crystal & space group & case & theory & remark & result \\
\hline
reaction ScCp2Cl* → ScCp2* + Cl* on Al/Sc-terminated Al3Sc(111) & - & - & RPBE//rev-vdW-DF2 & this method puts whole depositions too far uphill & energy change of the surface reaction, each species adsorbed on its own 0.45 eV \\
Mo(110) (clean surface) & - & MoOCl4 adsorbed on a full inhibitor layer of butylphosphonic acid (bound by BuPO3H2 → PC4H10O3* + ½ H2; 5.9 per nm²), less one molecule per cell,, 1.54 nm² cell & r²SCAN+rVV10 & not checked against measurements; the adsorbed precursor is ionized, so this holds only at about one per cell; the reference layer relaxed to a lower form & adsorption energy of the intact molecule, negative when bound -2.65 eV \\
IrCl(CO)3 + CH3OH → Ir(CH3O)(CO)3 + HCl (gas-phase protonolysis) & - & - & collision-limit rate theory on r²SCAN-D4//ωB97X-D3(BJ) & the same calculation in ωB97M-V missed its lab check on rates; no saddle was found, and the real rate may be far lower & base-10 logarithm of an upper limit to the limiting high-pressure rate constant k∞ in cm³ molecule⁻¹ s⁻¹ at 100 °C -21.3; base-10 logarithm of an upper limit to the limiting high-pressure rate constant k∞ in cm³ molecule⁻¹ s⁻¹ at 200 °C -18.9; base-10 logarithm of an upper limit to the limiting high-pressure rate constant k∞ in cm³ molecule⁻¹ s⁻¹ at 300 °C -17.3; base-10 logarithm of an upper limit to the limiting high-pressure rate constant k∞ in cm³ molecule⁻¹ s⁻¹ at 400 °C -16.2 \\
amorphous InGaZnO4 of low density (5.53 g/cm³) & - & O atom (of a hydroxyl; neighbours Ga at 1.86 Å (which has 4 O), Ga at 1.90 Å (4 O); H at 1.033 Å; 1.03 Å from the defect) at interstitial H (charge +1; as a hydroxyl; nearest metals Ga at 2.3 Å, Ga at 2.3 Å, Zn at 2.5 Å, In at 2.9 Å and In at 3.0 Å), 1 eV broadening, energy scale calibrated to ZnO's measured peak & r²SCAN with half a core hole & such values missed their lab check; a learned potential made the glass; includes a lasting rearrangement of the glass & rising-edge energy at 0.25 Mb in the O K-edge absorption spectrum 534.22 eV; center of mass of the O K-edge XAS spectrum between 528 and 548 eV 540.59 eV; E_peak (O K-edge XAS, peak 1 of 2) 538.1 eV; E_peak (O K-edge XAS, 2nd of 2 peaks) 541.4 eV \\
the gas-phase reaction YCp2Me → YCp2 + Me & - & - & a collision-limit estimate on CCSD(T)//PBE0-D3(BJ) & not checked against measurements; the program warned about an electronic state & log10(k∞,max/s⁻¹) at 200 °C -14.2; log10(k∞,max/s⁻¹) at 300 °C -8.7; log10(k∞,max/s⁻¹) at 400 °C -4.8 \\
cubic BAs & F-43m & P on As's site, neutral & r²SCAN + T-matrix and Boltzmann transport & this method missed its lab check & defect concentration for a 10% reduction in lattice thermal conductivity at room temperature 1.1e+18 per cm³; defect concentration for a 50% reduction in lattice thermal conductivity at room temperature 1.2e+19 per cm³ \\
aqueous conversion of [MoO3Cl]⁻ (tetrahedral, singlet) to [MoO2Cl(OH)2(H2O)]⁻ (octahedral, singlet) & - & balanced by liquid water & ωB97M-V/SMD//B3LYP-D4 with no outer waters & not checked against measurements & standard Gibbs free energy change at 25 °C 25.0 kJ/mol \\
orthorhombic Rh2Si & Pnma & - & r²SCAN + Boltzmann transport & this method missed its lab check; the mean free path is too short for Boltzmann transport to be reliable & electrical resistivity due to phonon scattering at 295 K, current along a 59.9 μΩ cm; ρb(295 K), phonon-limited 63.7 μΩ cm; electrical resistivity due to phonon scattering at 295 K, current along c 42.3 μΩ cm; orientationally averaged phonon-limited resistivity at 295 K 53.5 μΩ cm \\
Ge-I & - & vacancy adjacent to sulfur on a lattice site, at the measured lattice, charge -2, atom: Ge with 1 S at 2.41 Å and 3 Ge at 2.45 to 2.48 Å, 2.4 Å from the defect & r²SCAN ΔSCF & such values missed their lab check; one k-point can split like atoms by about 0.3 eV; less sure, as charge may have moved towards the hole & EB(Ge 2p) − EB(Ge 2p, perfect crystal) 0.32 eV; final-state contribution to the Ge 2p core-level shift relative to the perfect crystal 0.04 eV \\
orthorhombic Zr2P & Cmmm & - & rev-vdW-DF2 & not checked against measurements & harmonic formation enthalpy at 298 K relative to solid Zr and black P -1.131 eV atom⁻¹ \\
amorphous mixed oxide of indium, gallium and zinc in the atomic proportions 4:1:1 & - & Ga atom (neighbours O at 1.81, 1.83, 1.85 and 2.00 Å; nearest metal Ga at 2.83 Å; 2.19 Å from the defect) at an O vacancy (charge +2; the missing O was bonded to 2 In and 1 Ga; nearest metals In at 2.1 Å, In at 2.2 Å, Ga at 2.2 Å, In at 3.2 Å and In at 3.9 Å) & HSE06 ΔSCF on r²SCAN geometries & not checked against measurements; a learned potential made the glass; without the cell's charged background, about 0.2 eV higher per unit of positive charge & Ga 2p core-level shift (CLS) from the mean Ga binding energy in the pristine film 0.45 eV \\
beta-Si3N4 & P63/m & interstitial C, net spin 2 μB at charge 0 and 1 μB at charge -1 & HSE06 & - & (-/0) thermodynamic transition level above the valence band edge 2.42 eV; (-/0) thermodynamic transition level below the conduction band edge 3.35 eV \\